According to DFT (r2SCAN), Sc at the Σ7 (321)[-111] symmetric tilt grain boundary in bcc Mo (substituting for Mo, 5.38 solute atoms per nm²) (remark: the solute changed the boundary's structure) has a shortest scandium-scandium distance of 2.73 angstrom, a smallest distance between an scandium atom and any molybdenum atom of 2.80 angstrom, a Q_Bader of solute Sc of 1.31 e and an increase in normal expansion over the pure, solute-free grain boundary of 0.13 angstrom.